{"formula": "monoclinic BiBr3 (bismuth bromide)", "sg": "C2/m", "case": "(001) plane strained biaxially by +1%", "xc": "rVV10", "calculated bandgap [eV]": 2.42}
{"formula": "rhombohedral RaGa2Br6", "sg": "R3", "xc": "HSE06+D3(BJ)", "calculated E_g (direct) [eV]": 4.198, "Voigt–Reuss–Hill shear modulus [GPa]": 3.15, "Young's modulus E in the Hill approximation [GPa]": 8.53, "elastic constant C11 [GPa]": 14.95, "elastic constant C12 [GPa]": 8.33, "elastic constant C13 [GPa]": 5.50}
{"formula": "monoclinic Cu2CdSnTeS3", "sg": "Cm", "xc": "PBEsol", "enthalpy of formation [eV per atom]": -0.35}
{"formula": "monoclinic YBiO4", "sg": "C2/c", "xc": "PBEsol", "remark": "doubtful", "static dielectric constant": 20.5}
{"formula": "NaLiO2", "sg": "P63/mmc", "xc": "PBEsol", "remark": "without LO-TO splitting", "maximum zone-center phonon frequency (no LO-TO splitting) [1/cm]": 876}
{"formula": "SnGe2Si5", "sg": "P-42m", "case": "+2% uniaxial strain along [001]", "xc": "GFN1-xTB (tight binding)", "average volume per atom [Å³/atom]": 23.8}
{"formula": "triclinic NaAlSnTeSe3", "sg": "P1", "case": "under 6 GPa", "xc": "r2SCAN+D3(BJ)-ATM", "mean high-frequency relative permittivity": 6.941, "zero-frequency electronic refractive index (directional average)": 2.635}
{"formula": "MoNi4", "sg": "I4/m", "case": "-3% biaxial strain in the (001) plane", "xc": "r2SCAN", "electronic density of states near the Fermi level (within about 0.2 eV) [states/eV per atom]": 1.050, "E(ε) − E(0) [meV/atom]": 19.71, "⟨σ_∥⟩ (tension positive) [GPa]": -9.634}